DFT results

Q: What does scalar-relativistic Hartree-Fock give for the Na + Lu system (two neutral atoms in free space) (zero of energy at infinitely separated atoms, lowest electronic state obtained) (remark: not checked against measurements)?
A: The interaction energy at a separation of 0.6 Å is 621.1 eV, the interaction energy at a separation of 0.7 Å is 355.5 eV, the interaction energy at a separation of 0.8 Å is 215.9 eV, the interaction energy at a separation of 0.9 Å is 139.0 eV, the interaction energy at a separation of 1 Å is 93.35 eV and the interaction energy at a separation of 1.1 Å is 63.70 eV.